{"formula": "Cu3NiCr8S16", "sg": "R3m, No. 160", "xc": "r2SCAN meta-GGA", "nearest neighbours (Ni–S) [Å]": 2.22, "nearest neighbours (Cu–S) [Å]": 2.25, "nearest neighbours (Cr–S) [Å]": 2.37}
{"formula": "Sr2Cu3Ga5", "sg": "P-4m2, No. 115", "xc": "r2SCAN meta-GGA", "nearest neighbours (Cu–Cu) [Å]": 2.45, "nearest neighbours (Cu–Ga) [Å]": 2.45, "nearest neighbours (Ga–Ga) [Å]": 2.66, "nearest neighbours (Sr–Ga) [Å]": 3.28}
{"formula": "Ti2Pd3Ag", "sg": "P4/mmm, No. 123", "xc": "r2SCAN meta-GGA", "nearest neighbours (Ti–Pd) [Å]": 2.63, "nearest neighbours (Pd–Ag) [Å]": 2.84}
{"formula": "Zr4AuC2As", "sg": "P-6m2", "xc": "r2SCAN meta-GGA", "nearest neighbours (Zr–C) [Å]": 2.35, "nearest neighbours (Zr–As) [Å]": 2.74, "nearest neighbours (Zr–Au) [Å]": 2.92}